Simulation summary

| crystal | space group | case | functional | remark | result | lab value |
|---|---|---|---|---|---|---|
| trigonal GeSi5C5Sn | #156 | - | MACE-MPA-0 (machine-learned potential) | - | heat of formation 0.15 eV per atom | - |
| tetragonal FeAg2GeTe4 | #121 | - | PET-OMat-S (machine-learned potential) | not the ground state | heat of formation 0.18 eV per atom | FeAg2GeTe4 (phase not stated): formation enthalpy -166.6 kJ/mol, or -0.2158 eV/atom (298 K, EMF) |
| rhombohedral GaAl2ScO6 | #146 | - | DFT-PBEsol | - | calculated smallest direct gap 4.444 eV | - |
| Ta2O5 | Cmmm | +2% uniaxial strain along [010] | DFT-PBE | - | E_strain 4.226 meV atom⁻¹; uniaxial stress (tension positive) 4.725 GPa | - |
| monoclinic SnAl6ZnN8 | #6 | -3% uniaxial deformation along [010] | DFT-PBE | - | distance from Al to its farthest first-shell neighbor 1.953 Å; mean transverse strain ε_trans 0.694 % | - |
| MnFe4Pd2Ni3 | P4mm | +2.25% uniaxial strain along [100], other dimensions held | DFT-PBE | - | avg. NN distance rNN 2.570 Å; shortest Fe nearest-neighbour distance 2.524 Å; distance from Fe to its farthest first-shell neighbor 2.706 Å | - |
| CaRuO2S | P4/mmm | on the lattice of SrRuO2S | DFT-PBEsol | doubtful | magnetic moment 0.11 μ_B/atom | - |
| NbSiO4 | P2 | - | vdW-DF-cx | doubtful: it includes the strain energy of another functional's geometry | heat of formation -2.42 eV per atom | - |